Relaxed structures from a DFT study of antisite disorder in CoAl (Pm-3m); long-range order parameter 0.00, where 1 is ordered and 0 random, begun with parallel moments

They can include metastable forms, forms that only their symmetry keeps from distorting, and reference structures, such as a clean host or a free molecule. Many lattices were held, and may come from another functional. Learned potentials proposed many of the starting structures, and made any amorphous part.

A periodic cell (106 Al and 106 Co atoms, net moment 56.8 μB), relaxed in PBEsol with the lattice free:
212
Lattice="0.0489 -12.0254 5.72 2.6559 -6.5145 -12.4195 12.8158 3.0601 3.088" pbc="T T T"
Co 3.993 -7.724 -10.682
Co 5.29 -9.766 -9.786
Al 2.694 -9.658 -9.791
Al 2.411 -6.004 -9.343
Al 10.264 -6.252 -9.223
Co 7.781 -6.152 -9.163
Al 5.404 -6.101 -9.183
Co 9.085 -8.162 -8.363
Al 6.688 -8.419 -8.267
Co 11.644 -8.208 -8.272
Al 3.969 -8.02 -8.242
Al 9.07 -10.621 -7.997
Al 4.141 -10.734 -7.891
Co 6.632 -10.769 -7.749
Co 14.14 -4.675 -7.644
Co 6.431 -4.487 -7.564
Al 9.074 -4.536 -7.587
Al 3.843 -4.704 -7.541
Co 11.607 -4.67 -7.504
Al 7.856 -12.723 -6.972
Co 5.292 -6.743 -6.806
Al 7.781 -6.678 -6.753
Al 5.333 -12.686 -6.71
Al 2.715 -12.632 -6.692
Co 2.53 -6.692 -6.684
Co 10.361 -6.576 -6.708
Co 12.816 -6.722 -6.646
Co 5.296 -15.217 -6.53
Al 10.322 -8.967 -6.446
Al 12.801 -9.219 -6.2
Al 2.633 -9.142 -6.186
Al 5.588 -9.273 -6.101
Co 15.399 -9.205 -6.093
Co 7.965 -9.129 -6.149
Co 12.777 -3.212 -6.094
Al 2.978 -15.394 -5.995
Co 10.397 -3.132 -6.014
Al 5.126 -3.003 -5.968
Al 8.074 -2.857 -5.9
Co 6.538 -17.272 -5.492
Co 4.065 -17.391 -5.395
Al 11.707 -11.358 -5.293
Co 3.957 -10.98 -5.333
Al 14.345 -11.294 -5.233
Al 8.982 -11.062 -5.214
Al 6.31 -5.192 -5.203
Al 13.94 -5.104 -5.217
Co 6.648 -11.302 -5.095
Co 11.462 -5.22 -5.115
Co 8.785 -5.063 -5.079
Al 3.314 -4.906 -5.105
Co 11.673 -13.788 -4.883
Al 6.608 -13.68 -4.775
Al 4.089 -7.412 -4.827
Co 4.011 -13.493 -4.73
Al 13.971 -7.667 -4.682
Al 9.139 -7.458 -4.681
Al 9.326 -13.752 -4.622
Co 11.568 -7.633 -4.611
Co 6.556 -7.53 -4.577
Al 11.515 -1.534 -4.569
Co 14.046 -1.493 -4.308
Al 5.149 -15.653 -4.102
Co 9.072 -1.515 -4.046
Co 7.75 -15.677 -3.926
Co 10.266 -15.806 -3.837
Al 12.74 -15.659 -3.726
Co 13.017 -9.848 -3.677
Co 2.651 -9.363 -3.739
Co 2.714 -15.558 -3.616
Al 5.359 -9.473 -3.558
Al 10.431 -9.547 -3.64
Co 7.904 -9.442 -3.603
Al 10.211 -3.751 -3.626
Al 12.89 -3.549 -3.557
Co 10.421 -11.975 -3.358
Al 7.605 -3.469 -3.381
Co 2.481 -3.354 -3.379
Al 12.834 -12.394 -3.243
Al 5.287 -11.952 -3.174
Al 2.682 -11.702 -3.177
Al 4.905 -3.417 -3.245
Co 12.882 -6.059 -3.11
Co 10.377 -6.09 -2.988
Al 7.839 -5.989 -2.985
Al 8.021 -11.884 -2.898
Al 2.583 -5.816 -2.864
Al 5.233 -6.049 -2.844
Co 14.227 -14.175 -2.525
Co 9.036 -14.171 -2.333
Co 11.493 -14.223 -2.273
Al 3.911 -13.954 -2.29
Al 6.667 -14.13 -2.162
Al 3.712 -7.995 -2.111
Co 11.578 -8.044 -2.106
Al 13.979 -8.04 -2.116
Co 1.255 -7.92 -2.083
Al 9.07 -7.956 -2.035
Co 6.575 -7.922 -2.043
Co 6.385 -1.877 -1.88
Al 1.501 -1.562 -1.944
Al 11.405 -2.039 -1.803
Co 3.924 -1.761 -1.789
Al 11.709 -10.512 -1.661
Co 13.8 -2.107 -1.724
Al 14.331 -10.599 -1.553
Co 1.254 -10.448 -1.632
Co 4 -10.424 -1.623
Co 6.559 -10.411 -1.611
Al 8.767 -1.916 -1.625
Co 9.244 -10.361 -1.503
Al 14.168 -4.487 -1.484
Co 11.678 -4.396 -1.548
Co 3.845 -4.346 -1.34
Al 1.386 -4.406 -1.194
Al 9.268 -4.566 -1.141
Al 6.372 -4.359 -1.112
Al 10.105 -12.663 -0.92
Al 13.185 -12.945 -0.738
Co 5.123 -12.595 -0.731
Co 2.593 -12.289 -0.71
Co 7.698 -12.521 -0.559
Al 12.776 -6.489 -0.525
Co 10.319 -6.549 -0.42
Co 2.578 -6.449 -0.441
Co 5.114 -6.425 -0.437
Co 7.675 -6.387 -0.419
Co 5.195 -0.21 -0.4
Co 2.761 -14.867 -0.319
Al 12.923 -0.263 -0.257
Al 5.204 -8.848 -0.191
Co 2.639 -0.285 -0.222
Co 7.613 -0.239 -0.151
Al 10.081 -0.195 -0.154
Al 2.548 -9.054 -0.146
Co 12.982 -9.073 -0.076
Al 10.381 -8.886 -0.049
Al 7.74 -8.848 -0.006
Co 5.203 -2.681 0.117
Al 12.747 -3.01 0.218
Co 10.239 -2.759 0.17
Al 2.687 -2.704 0.216
Co 7.683 -2.817 0.289
Al 6.307 -11.002 0.723
Co 3.917 -10.822 0.831
Co 1.328 -10.959 0.887
Al 8.938 -11.035 0.872
Al 14.232 -10.925 0.999
Al 11.673 -10.835 0.982
Al 11.305 -4.91 1.004
Al 4.057 -4.749 1.073
Co 6.536 -4.898 1.23
Co 8.891 -4.928 1.172
Al 11.492 1.597 1.166
Co 1.321 -13.323 1.293
Al 3.702 -13.258 1.319
Co 6.295 1.208 1.316
Al 6.483 -13.398 1.379
Al 1.421 -5.183 1.384
Co 9.022 1.22 1.404
Co 1.395 -7.551 1.494
Co 6.419 -7.345 1.45
Al 11.562 -7.525 1.622
Co 8.98 -7.356 1.568
Al 3.87 -7.246 1.593
Al 4.059 -1.127 1.62
Co 6.462 -1.269 1.657
Co 8.916 -1.299 1.73
Al 11.443 -1.375 1.754
Al 2.616 -9.476 2.437
Co 7.789 -9.459 2.399
Co 10.261 -9.443 2.423
Al 5.226 -9.521 2.528
Co 12.914 -9.401 2.506
Co 5.205 -3.228 2.509
Co 7.647 -3.213 2.61
Al 10.012 -3.418 2.692
Co 12.748 -3.291 2.669
Co 12.861 2.799 2.83
Co 5.157 -11.927 2.894
Co 2.705 -11.768 2.873
Al 13.107 -11.993 3.002
Al 10.265 -11.802 2.969
Co 5.235 -5.762 3.048
Co 7.807 -5.797 3.039
Al 12.893 -5.837 3.022
Co 10.335 -5.902 3.104
Al 7.57 -11.787 3.153
Co 2.802 -5.782 3.219
Al 12.848 0.517 3.221
Al 10.162 0.301 3.374
Al 6.603 -7.826 3.79
Co 9.054 -7.909 3.93
Al 1.494 -7.689 3.892
Co 4.064 -7.868 3.983
Al 11.562 -7.988 4.188
Al 11.538 -1.813 4.288
Co 11.614 -10.487 4.447
Co 9.036 -10.301 4.441
Co 3.9 -10.415 4.47
Al 1.449 -10.473 4.568
Co 6.434 -10.263 4.552
Al 11.629 -4.415 4.66
Co 8.951 -4.237 4.736
Al 7.996 -6.364 5.427
Co 10.373 -6.294 5.588
Co 12.956 -6.336 5.701
Co 13.014 -8.777 5.934
Al 5.084 -8.929 5.989
Co 10.177 -8.765 5.956
Al 7.84 -9.04 6.108
Al 11.585 -7.441 7.395

A periodic cell (106 Al and 106 Co atoms, net moment 54.8 μB), relaxed in PBEsol with the lattice free:
212
Lattice="-3.225 5.8782 -10.684 3.4313 -11.8288 -5.4298 -15.2993 -2.5034 0.0147" pbc="T T T"
Al -2.436 -6.296 -16.019
Co 0.046 -5.797 -15.991
Co -10.85 -6.776 -14.781
Al -1.763 -4.146 -14.808
Co -7.144 -7.401 -14.659
Al -4.624 -7.265 -14.668
Co -4.187 -4.655 -14.72
Al -7.487 -4.156 -14.746
Co -13.32 -7.243 -14.629
Al -12.324 -5.092 -13.901
Al -3.236 -2.302 -13.657
Co -2.656 -6.149 -13.579
Al -8.811 -5.952 -13.598
Co -11.783 -8.716 -13.461
Co -11.86 -2.8 -13.532
Al -0.134 -5.704 -13.404
Co -6.16 -5.639 -13.424
Co -5.855 -2.856 -13.434
Co -9.23 -8.32 -13.264
Al -15.031 -5.516 -13.338
Al -9.34 -2.934 -13.294
Al -14.121 -3.142 -12.645
Al -10.92 -6.804 -12.349
Al -4.355 -4.529 -12.322
Co -1.791 -3.959 -12.349
Co -0.966 -7.633 -12.18
Co -7.239 -7.476 -12.218
Co -13.419 -7.093 -12.203
Co -1.363 -1.301 -12.223
Co -4.717 -1.001 -12.236
Co -13.849 -9.529 -12.148
Al -4.704 -7.223 -12.099
Co -7.628 -4.125 -12.105
Co -8.177 -1.036 -12.055
Co -10.484 -4.436 -11.971
Al -4.888 1.677 -11.974
Al -10.929 -1.535 -11.884
Al -16.532 -1.357 -11.858
Co -14.113 -0.87 -11.789
Al -7.641 1.567 -11.828
Co -11.208 2.066 -11.421
Al -2.365 -6.058 -11.261
Al -12.649 -4.955 -11.301
Co -14.993 -5.329 -10.961
Al -6.03 -2.638 -10.993
Al -3.275 -2.501 -10.963
Co -9.231 -8.253 -10.879
Al -8.851 -5.864 -10.922
Al -11.904 -8.566 -10.821
Co -2.929 -8.412 -10.777
Co 0.047 -5.585 -10.805
Al -5.702 -9.599 -10.651
Co -6.103 -5.592 -10.75
Al -9.01 -2.723 -10.662
Al -3.19 0.042 -10.693
Co -12.643 -2.613 -10.625
Al -12.19 0.106 -10.566
Co -6.196 0.057 -10.604
Al -15.48 0.74 -10.591
Al -2.902 3.002 -10.633
Co -15.191 3.1 -10.48
Co -6.363 3.173 -10.534
Al -9.441 0.254 -10.372
Co -9.108 2.751 -10.417
Al -15.139 -3.08 -10.349
Al -12.665 3.585 -10.168
Co -11.068 -6.384 -9.979
Co -3.883 -4.67 -9.915
Al -1.438 -3.91 -9.924
Co -0.754 -7.633 -9.729
Al -7.17 -7.476 -9.739
Al -4.554 -7.268 -9.571
Al -13.618 -6.741 -9.6
Al -8.033 -9.944 -9.452
Al -10.921 -3.93 -9.524
Co -3.774 -10.342 -9.433
Co -10.615 -10.035 -9.35
Al -7.515 -4.225 -9.324
Co -1.765 -1.497 -9.323
Co -4.676 -1.22 -9.317
Al -13.231 -10.323 -9.24
Co -10.607 -1.409 -9.181
Al -13.975 -1.077 -9.225
Co -13.537 1.482 -9.163
Al -4.903 1.725 -9.228
Co -17.143 2.185 -9.245
Co -4.424 4.13 -9.216
Al -7.5 1.577 -9.073
Al -7.391 -1.392 -9.004
Al -13.334 -4.266 -8.881
Al -1.404 0.913 -8.942
Al -10.989 2.058 -8.944
Al -2.305 -6.089 -8.766
Al -9.68 -7.947 -8.688
Co -5.607 -3.208 -8.483
Al -2.428 -8.716 -8.382
Co -5.922 -8.854 -8.17
Al 0.29 -6.075 -8.215
Al -3.261 -2.964 -8.174
Al -9.362 -11.895 -8.14
Al -12.145 -8.213 -8.063
Al -5.808 -5.609 -8.118
Co -9.146 -2.947 -8.111
Al -9.492 -5.484 -8.03
Al -15.569 0.733 -8.035
Co -15.007 -2.852 -7.872
Al -0.133 -2.703 -7.938
Co -12.464 -2.38 -7.927
Co -3.449 0.335 -7.946
Al -2.861 2.807 -7.859
Co -6.355 3.297 -7.855
Co -11.849 -11.817 -7.818
Al 0.138 -8.698 -7.796
Co -5.984 0.124 -7.797
Co -11.913 -5.875 -7.731
Al -12.023 -0.045 -7.676
Co -9.084 2.73 -7.737
Al -9.296 0.179 -7.416
Co -3.728 -5.051 -7.319
Al -4.184 -7.4 -6.9
Al -7.675 -7.156 -6.893
Co -14.011 -6.937 -6.862
Co -7.552 -4.569 -6.898
Al -7.336 -10.28 -6.762
Al -4.057 -10.171 -6.842
Co -13.282 -9.992 -6.78
Al -10.41 -9.773 -6.847
Co -4.547 -1.427 -6.754
Al -1.936 -1.198 -6.778
Co -14.17 -0.867 -6.787
Co -1.69 -7.023 -6.736
Al -11.094 -3.896 -6.736
Co -6.94 -1.818 -6.697
Al -7.464 -12.886 -6.596
Al -1.026 -10.624 -6.577
Co 1.605 -10.213 -6.612
Al -1.369 -4.555 -6.636
Co -1.306 1.274 -6.575
Co -10.162 -7.327 -6.467
Co -10.625 -1.552 -6.499
Co -7.352 1.443 -6.484
Al -13.598 1.639 -6.518
Co -11.151 1.94 -6.515
Co -10.103 -13.32 -6.362
Co -13.512 -4.471 -6.444
Al -4.869 1.808 -6.389
Al -5.432 -3.65 -6.157
Co -15.782 0.878 -5.792
Co -9.158 -11.316 -5.583
Al -8.811 -2.785 -5.641
Co -5.538 -11.707 -5.537
Al -5.996 -8.54 -5.483
Al -12.251 -8.193 -5.522
Co -5.665 -6.056 -5.541
Co -3.04 -3.102 -5.455
Co -0.37 -2.708 -5.474
Al -11.701 -11.63 -5.4
Co 0.047 -8.614 -5.44
Al -15.189 -2.891 -5.414
Al -12.67 -2.258 -5.419
Co -3.26 0.224 -5.439
Co -2.824 2.75 -5.423
Co -2.828 -11.487 -5.279
Co -8.623 -8.787 -5.252
Al 0.344 -6.275 -5.318
Al -9.202 -5.405 -5.32
Co -5.924 -0.037 -5.282
Al -2.295 -8.745 -5.16
Co -11.724 -5.747 -5.2
Al -3.221 -5.639 -5.208
Co -8.516 -0.335 -5.181
Co -12.307 0.066 -5.183
Al -13.919 -6.435 -4.531
Al -14.512 -0.518 -4.508
Co -7.237 -4.273 -4.375
Co -10.768 -9.633 -4.273
Co -7.038 -10.274 -4.219
Co 2.049 -7.602 -4.146
Al -7.484 -6.874 -4.071
Al -6.955 -1.8 -4.136
Al -4.327 -1.43 -4.103
Al -10.61 -1.185 -4.117
Co -1.587 -6.783 -4.021
Co -13.51 -4.035 -4.018
Al -10.771 -3.849 -4.024
Co -1.678 -1.387 -3.988
Al -1.517 -4.228 -3.929
Al -1.782 1.281 -3.862
Co -4.483 1.465 -3.864
Al -10.307 -7.246 -3.833
Al -4.777 -4.198 -3.777
Al -4.41 -7.207 -3.683
Co -12.554 -7.923 -3.237
Co -8.866 -2.728 -2.949
Al -8.782 0.08 -2.823
Al -12.198 -5.466 -2.668
Co 0.233 -5.475 -2.745
Al 0.185 -2.71 -2.711
Co -8.985 -5.564 -2.61
Co -3.091 -5.599 -2.607
Co -3.109 -2.822 -2.619
Co -5.955 -0.059 -2.635
Co -12.068 -2.635 -2.508
Al -15.223 -2.456 -2.477
Co -3.034 -0.202 -2.438
Co -6.172 -2.97 -2.315
Al -6.665 -5.226 -2.237
Al -10.346 -3.956 -1.321
Co -13.752 -3.868 -1.264
Co -1.302 -1.669 -1.304
Al -4.684 -1.529 -1.234
Al -7.401 -1.449 -1.05

A periodic cell (106 Al and 106 Co atoms, net moment 48.3 μB), relaxed in PBEsol with the lattice free:
212
Lattice="0.0097 -5.841 12.6905 -8.0681 8.6058 6.259 -10.6175 -8.5148 -3.0598" pbc="T T T"
Co -9.307 -7.534 -1.601
Al -5.057 -3.124 -0.331
Al -10.779 -5.745 -0.233
Co -13.252 -5.642 -0.112
Co -7.964 -5.576 -0.029
Al -10.642 -8.313 0.279
Co -10.841 -3.159 0.339
Al -7.808 -2.732 0.394
Co -9.641 -1.314 1.164
Co -1.302 1.032 1.245
Co -3.947 -1.567 1.635
Co -12.055 -6.843 1.666
Co -14.696 -4.626 1.727
Al -9.348 -4.404 1.736
Co -9.36 -6.935 1.818
Co -6.664 -6.91 1.755
Co -6.694 -4.397 1.805
Al -1.38 -1.429 1.766
Al -3.615 0.983 1.821
Al -12.222 -4.495 1.978
Al -6.117 -2.12 2.363
Co -13.359 0.052 2.668
Al -15.89 -2.559 2.768
Co -13.329 -2.477 2.85
Co -8.377 -2.449 2.845
Co -8.071 -0.08 2.77
Co -10.831 -2.605 2.855
Al -15.894 0.117 2.884
Al -5.225 2.853 2.89
Al -10.909 -8.557 3.026
Al -10.645 -0.156 2.967
Co -7.94 2.788 3.024
Al -7.98 -8.571 3.094
Al -2.395 -3.293 3.058
Al -5.737 0.295 3.131
Al -5.28 -5.817 3.363
Co -2.34 0.06 3.42
Co -13.323 -6.143 3.495
Al -10.812 -5.95 3.536
Al -8.038 -5.815 3.455
Co -10.739 2.512 3.451
Co -10.806 -11.143 3.578
Co -4.711 -3.577 3.556
Al -14.501 -4.218 4.054
Al -3.935 -1.443 4.163
Co -9.484 -3.918 4.342
Co -12.034 -4.034 4.394
Al -6.894 -3.689 4.41
Co -1.279 -1.72 4.461
Al -12.301 1.09 4.535
Co -3.954 1.458 4.541
Co -11.983 -1.352 4.645
Al -14.379 -1.07 4.566
Al -9.043 1.197 4.631
Co -9.393 -1.388 4.716
Co -6.992 -1.224 4.692
Al -17.286 -1.353 4.813
Co -14.68 1.335 4.765
Co -9.139 3.97 4.785
Co -6.702 1.348 4.936
Al -6.548 3.787 4.919
Al -11.994 -9.745 5.128
Al -9.251 -10.057 5.156
Co -11.928 -7.364 5.204
Al -9.452 -7.459 5.267
Al -6.734 -7.322 5.298
Al -3.643 -4.603 5.358
Al -10.989 2.989 5.85
Co -8.197 -5.423 5.937
Co -5.756 -5.294 5.919
Co -5.131 -2.722 5.947
Al -13.21 -5.548 6.034
Co -2.702 -0.02 5.997
Al -10.632 -5.259 6.077
Al -15.971 -3.024 6.12
Al -13.151 -2.852 6.092
Co -10.702 -2.837 6.094
Al -5.195 -0.216 6.05
Al -8.108 5.64 6.137
Co -8.185 -2.927 6.172
Co -13.563 2.978 6.232
Co -10.826 -11.612 6.278
Al -2.69 -2.358 6.312
Co -10.606 5.692 6.263
Al -10.732 -0.158 6.484
Al -16.049 0.468 6.506
Co -5.204 2.291 6.577
Co -8.153 -0.119 6.679
Al -13.372 0.22 6.657
Al -7.809 2.58 6.67
Co -10.638 -8.756 6.883
Co -7.968 -8.764 6.862
Al -13.226 -8.594 7.128
Co -4.379 -6.585 7.394
Co -6.44 4.445 7.397
Co -9.435 4.019 7.566
Co -6.783 -6.794 7.745
Al -1.502 -4.397 7.726
Co -14.53 -4.186 7.711
Al -9.237 -6.783 7.83
Co -7.008 -4.393 7.829
Al -9.426 -1.894 7.805
Al -6.509 -1.934 7.764
Co -11.942 1.656 7.779
Al -12.064 4.102 7.824
Co -11.84 -6.591 7.859
Al -4.473 -4.114 7.864
Al -17.603 -1.851 7.931
Al -14.708 -1.683 7.866
Co -12.166 -1.674 7.923
Al -9.349 -10.458 7.992
Co -9.473 -4.34 7.963
Al -3.807 0.819 8.026
Al -12.025 -4.15 8.105
Co -4.033 -1.535 8.13
Al -6.498 0.901 8.118
Al -14.489 -6.558 8.246
Al -16.934 -4.415 8.23
Al -9.525 1.611 8.162
Co -11.947 -10.273 8.288
Co -6.816 -10.207 8.433
Al -5.325 2.971 9.004
Co -7.918 5.537 9.052
Co -10.593 -0.182 9.21
Al -10.796 -8.41 9.256
Al -13.189 0.088 9.328
Co -7.758 3.021 9.34
Al -5.532 -8.472 9.378
Co -8.188 -8.346 9.393
Co -5.5 -5.729 9.377
Co -13.266 -8.319 9.497
Co -8.045 -3.073 9.526
Al -8.025 -0.582 9.45
Co -8.033 -5.562 9.629
Co -2.623 -5.557 9.588
Al -2.756 -2.921 9.601
Co -15.988 -2.547 9.639
Co -5.473 -2.964 9.711
Al -10.617 -5.438 9.838
Al -10.599 -2.664 9.845
Al -13.356 -2.557 9.819
Co -10.679 2.961 9.783
Co -16.208 -6.003 9.912
Co -13.087 -5.661 9.923
Co -5.368 -0.413 9.901
Al -8.061 -11.606 10.047
Co -10.54 -11.445 9.988
Al -9.333 1.219 10.826
Al -6.595 1.415 10.798
Al -14.721 -4.298 10.913
Co -11.876 -9.631 11.039
Co -4.195 -7.156 11.049
Al -6.738 -7.031 11.033
Al -4.197 -4.543 11.018
Al -17.352 -4.028 10.968
Co -6.951 -9.663 11.089
Co -11.988 -1.082 11.134
Al -8.997 4.32 11.136
Al -9.377 -9.724 11.176
Co -12.037 -3.951 11.248
Co -9.339 -1.279 11.22
Co -14.722 -1.064 11.178
Al -14.555 -7.133 11.253
Al -9.287 -7.102 11.319
Co -3.92 -1.879 11.349
Al -11.907 1.338 11.291
Al -11.964 -7.183 11.437
Co -6.558 -4.452 11.39
Al -1.226 -4.114 11.351
Al -6.917 -1.935 11.379
Al -8.905 -4.076 11.558
Al -2.628 -6.234 12.465
Co -10.684 -5.441 12.495
Al -5.202 -0.105 12.464
Co -15.857 -2.91 12.569
Co -13.419 -2.68 12.557
Co -10.253 2.472 12.577
Co -13.376 -5.426 12.671
Al -10.75 -2.463 12.718
Al -16.004 -5.482 12.834
Al -7.947 2.46 12.78
Al -13.303 -8.959 12.927
Co -7.906 -5.956 12.9
Al -5.161 -3.052 12.937
Al -5.474 -6.037 13.042
Al -8.327 -0.207 13.001
Co -10.764 0.036 12.975
Al -13.359 -0.291 13.067
Al -2.494 -2.825 13.167
Co -8.371 -2.539 13.299
Co -14.6 -7.158 13.809
Co -12.054 -7.058 13.893
Co -6.816 -4.228 14.069
Co -6.503 -1.439 14.082
Co -3.906 -1.233 14.133
Co -9.364 -4.385 14.197
Al -11.946 -4.192 14.199
Al -14.514 -3.888 14.338
Co -17.351 -4.25 14.43
Co -12.175 -1.703 14.537
Co -9.197 1.364 14.531
Al -6.749 1.105 14.564
Al -9.785 -1.355 14.99
Co -11.376 0.71 15.124
Al -8.159 2.986 15.921
Co -7.737 -0.603 15.978
Al -5.293 -0.417 15.964
Al -13.315 -2.521 16.467
Co -11.409 -0.957 16.813
Al -9.623 0.764 16.845
Co -6.743 1.393 17.065
Al -7.952 2.607 18.701
